{"formula": "awaruite (Ni₃Fe)", "case": "Mg_Ni, 1/24 substitution", "xc": "vdW-DF2", "density of states within about 0.4 eV of the Fermi level [states/eV per atom]": 0.986, "spin polarisation near the Fermi level [%]": -58.91, "largest spin moment on one atom [μB]": 2.737}
{"formula": "ScZrSi", "sg": "P-62m", "xc": "DFT (r2SCAN)", "density of states within about 0.4 eV of the Fermi level [states/eV per atom]": 0.990}
{"formula": "VMnIrNi", "sg": "Pmmm", "xc": "DFT (r2SCAN)", "remark": "doubtful", "density of states within about 0.4 eV of the Fermi level [states/eV per atom]": 0.779, "spin polarisation near the Fermi level [%]": -34.41, "largest spin moment on one atom [μB]": 3.413}
{"formula": "Mn6GaGe", "sg": "P-6m2", "case": "Ni substituting for Mn (site 2 of 2), 1 in 18", "xc": "DFT (r2SCAN)", "remark": "doubtful: the cells may be in different spin or electronic states, so their differences needn't come from the stated change", "density of states within about 0.4 eV of the Fermi level [states/eV per atom]": 0.540, "spin polarisation near the Fermi level [%]": 23.60, "net spin moment of the cell [μB]": 42.42, "largest spin moment on one atom [μB]": 3.556}
{"formula": "Ba₂Pt₅Si", "sg": "I4mm, no. 107", "xc": "DFT-PBEsol", "density of states within about 0.4 eV of the Fermi level [states/eV per atom]": 0.368}
{"formula": "La₂Ni₂GeSi", "sg": "P4mm, no. 99", "xc": "rev-vdW-DF2", "density of states within about 0.4 eV of the Fermi level [states/eV per atom]": 0.847}
{"formula": "Zr₇C₃N₄", "sg": "Cm, no. 8", "case": "Si_C (site 2 of 3), 1/9 substitution", "xc": "r2SCAN+SOC", "density of states within about 0.4 eV of the Fermi level [states/eV per atom]": 0.242}
{"formula": "Mg2Sc6C", "sg": "Fm-3m", "xc": "TM", "density of states within about 0.4 eV of the Fermi level [states/eV per atom]": 1.071}
{"formula": "PtNi₃Si₅", "sg": "P3m1, no. 156", "case": "Ga_Si (site 5 of 5), 1/20 substitution", "xc": "HISS", "density of states within about 0.4 eV of the Fermi level [states/eV per atom]": 0.211}
{"formula": "TiAgCuAl₉", "sg": "P4mm, no. 99", "case": "Sn_Al (next to 8 Al, 2 Cu and 2 Ti), 1/36 substitution", "xc": "HSE12s", "density of states within about 0.4 eV of the Fermi level [states/eV per atom]": 0.314}
{"formula": "MnRhSi", "sg": "Pnma, no. 62", "xc": "hybrid DFT (HSE06)", "density of states within about 0.4 eV of the Fermi level [states/eV per atom]": 0.190, "spin polarisation near the Fermi level [%]": -5.94, "largest spin moment on one atom [μB]": 3.981}
{"formula": "La2Ni4InGa3", "sg": "P-4m2", "case": "neutral La interstitial, 30-atom cell", "xc": "rev-vdW-DF2", "density of states within about 0.4 eV of the Fermi level [states/eV per atom]": 0.618}